Crystal	Symmetry	Case	Theory	Remark	Result	experiment
ordered Al0.5Ga0.5H3	Imma	-	PBE+D3	-	volume 11.9 Å³/atom	-
Cs3RbBr2I2(10-10) surface	R-3m	6.0 Å thick film	PBEsol	-	electron affinity 1.73 eV	-
WMoS4	R3m	In substituting for Mo, 1 in 4	PBE	doubtful: it includes the strain energy of another functional's geometry	substitution energy 5.54 eV	-
Pb4Hf3ZrS12	Pm	-	PBE	-	mean electron mass 0.69 m_e	-
In7Bi	P-6m2	neutral V(In) defect (site 3 of 3), 24-atom simulation cell, In-rich chemical potentials	PBEsol	-	defect formation energy 0.52 eV	-
rocksalt CdO(001) surface	-	7.2 Å thick film	SevenNet-l3i5 (machine-learned potential)	-	surface energy 0.52 J/m2	CdO (Fm-3m): mean surface energy = 0.5 J/m² (rough surface enthalpy from heat of dissolution of powder, heat of solution calorimetry)
Ga3P2As(010) surface	Imm2	17.8 Å thick film	PBE	-	mean distance to the nearest neighbour 2.390 Å; distance between the film's outermost nuclei 16.23 Å; shortest distance between two atoms 2.355 Å	-
Li2In2SeS3	C2	neutral Se-on-S antisite (site 2 of 2), 48-atom cell, from the pure elements	rev-vdW-DF2	doubtful: it includes the strain energy of another functional's geometry	defect formation energy 0.39 eV	-
MnFeNi	I4mm	-	MEAM (force field)	-	volume 11.8 Å³/atom	-
Pb3SSeTe	P3m1	(11-20) surface, 10.9 Å film	PBE	-	ionization energy 4.50 eV	-
LaNbN2Cl2	R3m	-	PET-OMat-S+D3(BJ) (machine-learned potential)	without LO-TO splitting	top optical phonon 787 cm-1	-
GaTaC2	R3m	-	PBE	-	lattice constant a 3.441 Å; lattice constant c 16.24 Å; density 8.220 g/cm³; mean distance to the nearest neighbour 2.033 Å; shortest distance between two atoms 1.981 Å	-
orthorhombic InS	Pnnm	-	rSCAN	doubtful: it relaxed to a cell whose proportions differ from the given one's by over 8%	calculated band gap 1.85 eV	band gap = 1.9 eV (orthorhombic)
wurtzite BN	-	neutral V(N) defect, 36 atoms per supercell	PBEsol	doubtful	net spin moment of the cell 0.969 μB	-
YBa2Cu3O7	Pmmm	-	PBE	doubtful	density of states within about 0.4 eV of the Fermi level 0.334 states/eV per atom	-
Cs2SiF6(110) surface	Fm-3m	9.4 Å thick film	r2SCAN+rVV10	-	calculated band gap 7.40 eV	-